First-principles data

Pt2NiRu5 [I4/mmm] by PET-OMat-S (machine-learned potential) => elastic constant C44 166.5 GPa, VRH Poisson's ratio 0.288, longitudinal acoustic velocity (polycrystalline average) 5.580 km/s, transverse acoustic velocity v_T in polycrystalline form 3.044 km/s, θ_D^el 420.4 K
Cu3Au-type MnNi3, under uniaxial strain of -2% in the [001] direction by PBEsol+DMFT => largest long-lived d-shell local moment in the paramagnetic state 3.424 μB, largest unscreened (instantaneous) d-shell local moment 3.608 μB